LaRuRhAs2 (I-4m2, tetragonal), neutral Rh-on-La antisite (Rh_{La}), calculated in a cell of 25 atoms by r²SCAN -> density of electronic states g(E) within roughly 0.4 eV on either side of the Fermi level 0.477 states/eV per atom
ZrMoWO8 (Cm, monoclinic) by evGW0@r2SCAN -> median photon energy of the optical transitions 8.896 eV
La2ScAlO6 (P21/c), Pb substituting for Al, 1 in 4 by r²SCAN -> net magnetic moment of the simulation cell (spin only) 1 Bohr magnetons, largest local spin magnetic moment μ_spin 0.217 Bohr magnetons
CaZn4Si3 (P4/mmm, tetragonal) by PET-OMAD-S (machine-learned potential) -> arithmetic mean of the Voigt and Reuss shear moduli 31.52 GPa, polycrystalline Young's modulus (Hill) 83.22 GPa, C11 114.6 GPa, C12 50.27 GPa, C13 60.05 GPa, C33 126.1 GPa
Mg2Cd3Se2Te3 (I-4m2, tetragonal) by GGA-PBEsol (remark: without LO-TO splitting) -> highest optical phonon frequency at Γ 290 cm⁻¹
Y3PtAl3Si2 (10-10) surface (P-62m, hexagonal), 17.8 Å thick by HSE -> work function φ 2.9 eV
MgRu6As4 (P-6m2, hexagonal), neutral Mg-on-Ru antisite (Mg_{Ru}) (4-fold site), 33-atom supercell, elemental reference states by rev-vdW-DF2 (remark: doubtful: it includes the strain energy of another functional's geometry) -> formation energy 0.2 eV
SrNi2Ga2 (Fddd), (001) surface, 9.4 Å film by optPBE-vdW -> work function φ 3.8 eV